Computed values

DFT (PBEsol) run on zinc-blende GaP (space group F-43m, No. 216), neutral P vacancy, 32-atom host supercell, Ga-rich regime finished: formation energy = 2.75 eV
DFT (PBE) run on NbW2 (space group I4/mmm), neutral Nb vacancy, 27-atom cell, W-rich finished: formation energy = 4.68 eV
r2SCAN meta-GGA run on Hf1 N3 Nb1 Zr1 (space group I4mm, No. 107), neutral Nb antisite on the Hf site, 30-atom simulation cell, with respect to the elemental phases finished: formation energy = 1.77 eV
PBEsol+D3 run on Al1 Ga2 Sb3 (space group Cm, No. 8), neutral Sb vacancy (next to 2 Al and 2 Ga), 30-atom simulation cell, with respect to the elemental phases (remark: doubtful: it includes the strain energy of another functional's geometry) finished: formation energy = 3.12 eV
SevenNet-0 (machine-learned potential) run on As2 Ca1 Co2 (space group I4/mmm, No. 139), neutral As antisite on the Co site, 25-atom simulation cell, with respect to the elemental phases finished: formation energy = 1.25 eV
DFT (PBEsol) run on As1 Ga2 In1 P2 (space group Cm, No. 8), neutral P vacancy, 30-atom simulation cell, with respect to the elemental phases finished: formation energy = 3.00 eV
DFT (PBEsol) run on In2PAs (space group I-42d), neutral P-on-In antisite, 32-atom cell, from the pure elements finished: formation energy = 2.07 eV
DFT (PBEsol) run on Al1 Ga2 In2 P5 (space group Cm, No. 8), neutral P antisite on the Ga site (site 1 of 2), 30-atom simulation cell, with respect to the elemental phases (remark: doubtful) finished: formation energy = 2.52 eV
PET-OMAD-S (machine-learned potential) run on Cd2SSe (space group P3m1), neutral Cd vacancy (next to 3 S and 1 Se), 36-atom cell, from the pure elements finished: formation energy = 3.52 eV
optB88-vdW run on cubic BAs (space group F-43m), neutral B-on-As antisite, 54-atom cell, B-rich (remark: doubtful: it includes the strain energy of another functional's geometry) finished: formation energy = 1.83 eV
DFT (PBEsol) run on Cu7 Zn1 (space group P2/m, No. 10), neutral Zn vacancy, 32-atom host supercell, Zn-rich regime finished: formation energy = 1.25 eV
PET-MAD-S 1.6 (machine-learned potential) run on Mo1 Te4 W1 (space group P-6m2, No. 187), neutral Te vacancy (next to 3 Mo), 24-atom simulation cell, with respect to the elemental phases (remark: doubtful: it includes the strain energy of another functional's geometry) finished: formation energy = 2.57 eV
r2SCAN meta-GGA run on HgP4 (space group P21/c), neutral P vacancy (next to 2 P), 40-atom cell, P-rich finished: formation energy = 1.42 eV
PET-OMat-S (machine-learned potential) run on Zn2SSe (space group P3m1), neutral S vacancy, 36-atom cell, from the pure elements finished: formation energy = 3.62 eV
SevenNet-l3i5 (machine-learned potential) run on Ge2 N4 Si1 (space group Cc, No. 9), neutral N vacancy (site 2 of 4), 28-atom simulation cell, with respect to the elemental phases finished: formation energy = 2.49 eV
DFT (PBE) run on Ga4Al2N3P3 (space group P3m1), neutral P-on-N antisite (site 1 of 3), 36-atom cell, from the pure elements finished: formation energy = 0.16 eV
optB88-vdW run on beta-NaS (space group P63/mmc, No. 194), neutral Na vacancy (site 1 of 2), biaxially strained by +1% in the (0001) plane, supercell of 32 atoms, sodium-rich (remark: doubtful: it includes the strain energy of another functional's geometry) finished: formation energy = 2.79 eV
DFT (PBEsol) run on Hf1 Mg1 O8 Ta2 (space group P2, No. 3), neutral Li in an interstitial position, 24-atom simulation cell, with respect to the elemental phases (remark: doubtful: it includes the strain energy of another functional's geometry) finished: formation energy = 0.23 eV
DFT (PBEsol) run on antiperovskite Sc3SnC, neutral Sn vacancy, 35-atom simulation cell, with respect to the elemental phases finished: formation energy = 4.88 eV
SevenNet-l3i5 (machine-learned potential) run on Li2 Nb1 O6 Ta1 (space group R3, No. 146), neutral Li vacancy (site 1 of 2), 40-atom simulation cell, with respect to the elemental phases finished: formation energy = 4.65 eV
DFT (PBE) run on Ge3 Si2 Sn1 (space group P3m1, No. 156), neutral Sn antisite on the Ge site (next to 1 Si and 3 Sn), 24-atom simulation cell, with respect to the elemental phases (remark: doubtful: it includes the strain energy of another functional's geometry) finished: formation energy = 0.87 eV
DFT (PBE) run on Al5 Ni1 Pt2 Ru2 (space group P4mm, No. 99), neutral Pt vacancy (next to 8 Al, 5 Pt and 1 Ru), 40-atom simulation cell, with respect to the elemental phases finished: formation energy = 1.71 eV
DFT (PBE) run on Mg5 O6 Zn1 (space group P-6m2, No. 187), neutral O vacancy (site 4 of 4), 36-atom simulation cell, with respect to the elemental phases finished: formation energy = 4.44 eV
PET-OMat-S (machine-learned potential) run on ullmannite-type PdSbSe, neutral Pd antisite on the Se site, 24-atom simulation cell, with respect to the elemental phases finished: formation energy = 0.88 eV